Formula, Space group, System, Functional, Remark, Result
Pb impurity replacing Hf at the 180° DW on (010) in the polar o-phase (Pca2_1) of Hf₀.₅Zr₀.₅O₂, -, "Pbca-like DW, reversed tetragonal mode, in-register polar layers, c-layered cations, q = 0, defect at nonpolar parent position (0, 0, 0), ADW = 53 Å² per defect", PBEsol on r²SCAN+rVV10 geometries, not checked against measurements, "binding energy between defect and domain wall, Eb > 0 for attraction 0.015 eV; abs(E_domain 1 − E_domain 2) of the defect 0.000 eV"
polar orthorhombic (Pca21) HfO₂ with Sc on 9.38% of the cation sites and P on 9.38% of the cation sites, -, "zero external stress, one Hf₂₆Sc₃P₃O₆₄ SQS supercell, one domain, index 1 for the long axis and 3 for the polar axis, pointing along P relative to fluorite", LDA, not checked against measurements, e31 -0.82 C m⁻²; e32 -1.03 C m⁻²; e15 0.04 C m⁻²; e24 0.78 C m⁻²
clean Ir(111) single-crystal surface, -, "ordered monolayer of the phosphonic acid C12H27O3P (R-PO(OH)2 → RPO3H* + ½ H2, R = dodecyl), grafting density 4.49 molecules/nm², 2 per simulation cell", rev-vdW-DF2, not checked against measurements; a thicker slab probably binds a little more strongly, "reaction energy per molecule relative to the uncoated surface and gas-phase molecules (negative = favorable) -2.16 eV; ΔE_rxn per unit area (vs uncoated surface + gas, negative if exothermic) -9.7 eV/nm²"
"Cl-terminated Si(100)-(2×1), one Cl per dimer atom", -, "etch step (*Ge)SiCl3 + *Ge-Cl → *Ge-*Ge + SiCl4(g) (SiCl4 leaving, with a neighbour's Cl; once the site has reacted with 2 Cl2; Ge in place of three of the site's Si neighbours), 1.18 nm² supercell", rev-vdW-DF2//r²SCAN+rVV10, r2SCAN+rVV10 missed its lab check on desorption; a better way to the gas may need less; includes the strain of a crowded layer; other bonds change too, E_des of the gaseous product 0.12 eV
gas-phase ion-pair formation e⁻ + Ge(O)Me2 → GeMe2⁺ + O⁻ + e⁻, -, -, CCSD(T)//ωB97X-D3(BJ), not checked against measurements, minimum energy thermochemically required for the reaction at 0 K 11.43 eV
F/TiN(100) with 11.2 F atoms nm⁻² adsorbed on the originally clean surface, -, 0.71 nm² supercell, r²SCAN+rVV10, from a provisional projection; the slab may be too thin, "arithmetic mean of the F-Ti ICOHP over added F atoms bonded to 1 Ti -6.90 eV; mean ICOBI per F–Ti bond, added F with 1 Ti neighbors 1.03"
dicobalt hexacarbonyl tert-butylacetylene adsorbed on bare MgO(100), -, "non-dissociative adsorption, θ = 0.71 nm⁻²", RPBE-D3//r²SCAN+rVV10, not checked against measurements, "adsorption energy, negative when adsorption is favourable -1.07 eV"
"monoclinic ZrO₂(-111), hydroxylated (4.5 bridging OH per nm²)", -, "reaction O-[C3H9Si]* + Ru(EtCp)2 → O-Ru(EtCp)* + [C3H9Si]EtCp (Ru(EtCp)2 = bis(ethylcyclopentadienyl)ruthenium) at a full inhibitor layer of (dimethylamino)trimethylsilane (bound by SiMe3(NMe2) + H* → SiC3H9* + C2H7N; 3.0 per nm²), in-plane cell area 1.33 nm², pressure of the gas 10 Pa", transition-state theory on optB88-vdW//r²SCAN+rVV10, "not checked against measurements; from a constrained structure, not a true saddle; the final products' energy is unknown; with estimated vibrations", "log10 of the net rate per site in s⁻¹ at 150 °C, for this reaction in the absence of competing ones -66.6; log10 of the net rate per site in s⁻¹ at 250 °C, for this reaction in the absence of competing ones -54.2; log10 of the net rate per site in s⁻¹ at 350 °C, for this reaction in the absence of competing ones -45.8"
β-Si₃N₄(0001) surface with 6.0 NH₂ groups and 6.0 NH groups per nm², -, "etch step (*N)2(*NH)Si(OCH3) + HF(g) + H2O(g) → (*N)2SiF(OCH3)···*NH2 + H2O(g) (HF adding across the Si-N back bond (to *NH), with H2O as the proton's relay), cell area 1.50 nm²", r²SCAN+rVV10, -, "shift in the out-of-plane dipole per cell relative to the pre-step surface (positive toward vacuum, after reaction and loss of any volatile product) -0.05 e Å"
the reaction C2H6* → 2 CH3* on Rh(111), -, -, optB88-vdW//rev-vdW-DF2, not checked against measurements, "reaction energy E_rxn, non-interacting separate adsorbates 0.47 eV"
cuprite (Cu₂O), -, P at the Cu position (PCu), r²SCAN, -, unpaired electron count at charge +2 0.0; unpaired electron count at charge +1 1; unpaired electron count at charge -1 1; unpaired electron count at charge -2 0.0; P local moment for q = +1 (PAW sphere) 0.13 μB; P local moment for q = -1 (PAW sphere) 0.07 μB
uncovered (0001) face of ruthenium, -, "C atom (in C12H10Mo; bonded to H and 2 C, and to Ru of the surface) of reacted Mo(C6H6)2 (split into C12H10Mo (on Ru) and 2 × H (on Ru)), coverage = 0.99/nm2", r²SCAN ΔSCF on r²SCAN+rVV10 geometries, "its lab check passed, but had no case like this; other products may be lower", C 1s core-level binding energy relative to EF (calibrated against one experimental peak) 284.33 eV
InGaZnO₄ in a low-density amorphous state at 4.75 g/cm³, -, "In atom (bonded to 4 O at 2.02 to 2.09 Å), defect-free, melt-quenched sample 8", r²SCAN with semicore states, "such values missed their lab check, which had only other elements; a learned potential made the glass", ¹¹⁵In quadrupole coupling C_Q (eQV_zz/h) -242 MHz
CH₃N(CH₃)CH₂CHN(CH₃)CH₃ on the Ni/Si-terminated NiSi(010) surface (b < a < c setting), -, -, RPBE//rev-vdW-DF2, the same calculation in rev-vdW-DF2 missed its lab check, "formation energy referenced to gas-phase CH₄, NH₃ and H₂ 7.32 eV"
a-InGaZnO (In:Ga:Zn = 5:1:3), -, "Zn atom (neighbours O at 2.04, 2.05, 2.05, 2.07 and 2.23 Å; nearest metal In at 3.20 Å), defect-free, melt-quenched sample 2", r²SCAN, not checked against measurements; a learned potential made the glass, initial-state ΔBE(Zn 1s) vs. the Zn mean in the defect-free film -0.31 eV
amorphous In-Ga-O with In:Ga = 2:1, -, "O atom (bonded to 2 In and 1 Ga at 2.04 to 2.16 Å), defect-free, melt-quenched sample 1", LAK on r²SCAN geometries, such values missed their lab check; a learned potential made the glass, ¹⁷O quadrupolar coupling constant C_Q 3.58 MHz
CSi, F-43m, "thallium on a silicon site at an antiphase domain boundary lying on (110), laterally displaced from the ideal structure, net charge -1 e (e > 0)", r²SCAN, -, nearest-neighbor distance of Tl on the site nearest the fault plane 2.166 angstrom; nearest-neighbor distance of Tl far from the fault 2.165 angstrom
orthorhombic Hf0.5Zr0.5O2 between TiN(111) electrodes, -, Ti atom (bonded to 3 N at 2.02 to 2.10 Å and 2 O at 2.12 to 2.27 Å; in the electrode's outer plane that the polarization points away from) in a stack, r²SCAN, one small model of the interface; the stack's own moments are left out, Ti Bader charge (ground state) 1.51 e
greenockite (CdS), -, interstitial Cl atom (Clᵢ), DD-RSH-CAM, -, "d_min(Cl–S), q = +1 2.04 angstrom; d_min(Cl–Cd), q = -1 2.64 angstrom"
adsorbed HfCl₄ on rutile TiO₂(110) after chlorination to 2.6 terminal plus 2.6 bridging Cl per nm², -, "non-dissociative adsorption, θ = 0.87 nm⁻²", r²SCAN+rVV10, not checked against measurements; depends on the slab's thickness, "adsorption energy, negative when adsorption is favourable -1.06 eV"
clean Pt(111) single-crystal surface, -, "ordered monolayer of the thiol C8H18S (R-SH → RS* + ½ H2, R = octyl), grafting density 5 molecules/nm², 1 per simulation cell", rev-vdW-DF2, this kind of calculation missed its lab check; such tilts were far too large, inclination of the molecular tails to the surface normal 31 deg
the gas-phase reaction SiH3(CH2tBu) → SiH2 + neopentane, -, -, transition-state theory on PBE0-D3(BJ), not checked against measurements, "log10 of the first-order rate coefficient at the high-pressure limit, in s⁻¹, at 200 °C -17.1; log10 of the first-order rate coefficient at the high-pressure limit, in s⁻¹, at 300 °C -11.7; log10 of the first-order rate coefficient at the high-pressure limit, in s⁻¹, at 400 °C -7.9"
gas-phase reaction W(NtBu)2Et2 → W(NtBu)2Et + Et, -, -, a collision-limit estimate on ωB97M(2)//PBE0-D3(BJ), not checked against measurements, upper bound on log10(k∞/s⁻¹) at 200 °C -14.9; upper bound on log10(k∞/s⁻¹) at 300 °C -8.7; upper bound on log10(k∞/s⁻¹) at 400 °C -4.4
the gas-phase oxidative addition Rh(C2H4)Cp + CH4 → RhH(C2H4)(CH3)Cp, -, -, transition-state theory with Eckart tunneling on PBE0-D3(BJ)//ωB97X-D3(BJ), the same calculation in ωB97M-V missed its lab check on rates; may be far slower at low pressure, decadic logarithm of the reaction rate constant in cm³ per molecule per second at 100 °C in the high-pressure limit -13.0; decadic logarithm of the reaction rate constant in cm³ per molecule per second at 200 °C in the high-pressure limit -13.0; decadic logarithm of the reaction rate constant in cm³ per molecule per second at 300 °C in the high-pressure limit -12.9; decadic logarithm of the reaction rate constant in cm³ per molecule per second at 400 °C in the high-pressure limit -12.9
Ni₃S₂, R32, r2SCAN-optimized geometry, PBEsol + Boltzmann transport with a constant relaxation time, the same calculation in r2SCAN missed its lab check on Hall coefficients for a constant mean free path, "ordinary low-field Hall coefficient RH for B ∥ a at 295 K (negative for electrons) -0.787 ×10⁻¹⁰ m³/C; low-field ordinary Hall coefficient RH at 295 K for B ∥ c -1.63 ×10⁻¹⁰ m³/C; ordinary Hall effect (OHE) coefficient averaged over orientations at 295 K (weak field, negative for electrons) -1.07 ×10⁻¹⁰ m³/C"
outward O diffusion step at the CoAl(110) surface terminated by Al and Co, -, "O areal density 1.5 nm⁻², from the energetically preferred site 2.15–4.3 Å below the surface to that in the top 2.15 Å", r²SCAN+rVV10 + harmonic transition-state theory on rescaled rev-vdW-DF2 geometries and vibrations, "not checked against measurements; the slab may have a lower magnetic state; almost no barrier, so only a formal rate", lg(k/s⁻¹) at 200 °C 13.0; lg(k/s⁻¹) at 300 °C 13.0; lg(k/s⁻¹) at 400 °C 13.0
gas-phase dissociative ionization e⁻ + ZrEtCl2 → ZrEtCl⁺ + Cl + 2 e⁻, -, -, ωB97M-V//ωB97X-D3(BJ), not checked against measurements, minimum energy thermochemically required for the reaction at 0 K 11.67 eV
ferroelectric LiTaO3, R3c, "interstitial C, in the growth that favours it most, with chemical potentials relative to the elements of 0 eV for C", r²SCAN with HSE06 band edges, a lower state may be missing; not checked against measurements, formation energy in the +4 charge state with the Fermi level at the valence band maximum -9.49 eV; formation energy in the +3 charge state with the Fermi level at the valence band maximum -5.53 eV; formation energy in the +2 charge state with the Fermi level at the valence band maximum -2.38 eV; formation energy in the +1 charge state with the Fermi level at the valence band maximum 2.11 eV; formation energy in the 0 charge state with the Fermi level at the valence band maximum 5.27 eV; formation energy in the -1 charge state with the Fermi level at the valence band maximum 9.38 eV
Si₂V, P6₂22, substitutional Si on the V sublattice paired with a single V vacancy, r²SCAN, not checked against measurements; a lower path may exist; uses lower magnetic states in which it wasn't relaxed, migration volume in the basal plane 11.8 Å^3; Vineyard attempt frequency in the basal plane 45 THz; absolute value of the imaginary vibrational frequency at the transition state for diffusion within the basal plane 3.0 THz
interstitial oxygen in amorphous indium gallium oxide (In:Ga = 1:5), -, "at a site where it rests at charge 0 as a peroxide ion, with O bonded to Ga at 1.88 Å, In at 2.13 Å, and O bonded to Ga at 1.86 Å, Fermi level at the conduction band minimum, against ½O2", HSE06, "a learned potential made the glass; not checked against measurements, and a related check on crystals missed; a single hole may be bound too weakly; one site in one model", formation energy in charge state -1 0.10 eV
CuAu-type In₀.₅Ga₀.₅As, -, "diffusion of interstitial Cr, an ordered alloy, path: the lowest for long-range travel within one plane, charge +1", HSE06, a rival form or path lies close; not checked against measurements, "minimum eigenvalue of ΔPij = Pij(saddle) − ⟨Pij(ground state)⟩, averaged over orientations, P being the elastic dipole tensor (positive for expansion) 0.2 eV; ΔP2 (ΔP1 ≤ ΔP2 ≤ ΔP3), principal values of the saddle-point elastic dipole minus the orientation-averaged ground-state dipole, positive = expansive 1.7 eV; largest principal value of the saddle-point elastic dipole tensor relative to the orientationally averaged ground-state dipole tensor (positive for lattice expansion) 3.9 eV"
gas-phase dissociative electron attachment e⁻ + Si(OH)3(OMe) → Si(OH)2(OMe) + OH⁻, -, -, ωB97M-V//ωB97X-D3(BJ), not checked against measurements, minimum energy thermochemically required for the reaction at 0 K 4.21 eV